DFT results

Within PBEsol+D3, Si_B in Al2BP2As (I-4m2, no. 119) (1 of 5 replaced) is found to have a calculated widest gap near the Fermi level of 0.479 eV and a calculated gap between filled and empty levels of 0.000 eV.

Neutral Al_In in AlIn2Hf9 (P4/mmm, no. 123) (24 atoms per supercell) was studied in PBEsol, where its density of states within about 0.4 eV of the Fermi level equals 0.808 states/eV per atom.

Within PBEsol+DMFT, WCo6Mn6Ge5 (P-62m, no. 189) (distant pair) is found to have a largest lasting moment of a d shell in the paramagnet of 2.390 μB and a largest instantaneous moment of a d shell of 2.876 μB.

Within PBEsol, Ga_Ge (site 2 of 2) in SrGe3 (I4/mmm, no. 139) (1 of 24 replaced) is found to have a density of states within about 0.4 eV of the Fermi level of 0.405 states/eV per atom.

Within LDA, Si_Sb in ordered GaP0.75Sb0.25 (P1, no. 1) (1 of 4 replaced) is found to have a calculated gap between filled and empty levels of 0.000 eV and a calculated widest gap near the Fermi level of 0.250 eV.

Within HSE06, the (100) facet of BiYSe (P4/nmm, no. 129) (8.4 Å thick film) (remark: doubtful: it includes the strain energy of another functional's geometry) is found to have a surface energy of 0.4 J/m2.

Neutral As_i in ordered In0.8Al0.2As0.8Sb0.2 (I-4m2, no. 119) (30-site supercell, all Δμ = 0 relative to the elemental phases) was studied in r²SCAN+rVV10, where its defect formation energy equals 2.6 eV.

The (010) surface of Tl3ClBr2 (Immm) (13.0 Å film) was studied in HSE06, where its calculated band gap equals 3.6 eV.